First-principles data

With LDA+U, we obtain for orthorhombic MnCuCs$_2$I$_5$Cl (Fmm2) a largest local magnetic moment (spin contribution) of 4.308 Bohr magnetons.

With DFT-r2SCAN, we obtain for tetragonal MnCuCs$_2$Cl$_6$ (I4/mmm) a largest local magnetic moment (spin contribution) of 4.220 Bohr magnetons.